Formula & Symmetry & Case & Method & Volume [Å³ per atom] \\
\hline
H$_{4}$PbNCl$_{3}$ & R3 & P = 12 GPa & r2SCAN & 14.1 \\
Ta6SeS & Pm-3 & - & PBEsol & 16.5 \\
LaAgCdP$_{2}$ & P3m1 & - & SCAN+rVV10 & 22.1 \\
TiGeO$_{4}$ & I$\bar{4}$m2 & -1% (001) biaxial strain & rigid-ion Morse (force field) & 10.7 \\
K$_{6}$O$_{2}$Se & P$\bar{3}$1m & - & PBEsol & 31.3 \\
LaMnSi$_{3}$ & I4mm & - & PBEsol & 17.0 \\
ZrAuPb & P$\bar{6}$m2 & - & r2SCAN+SOC & 21.7 \\
Re4S3Se5 & P3m1 & - & rVV10 & 19.7 \\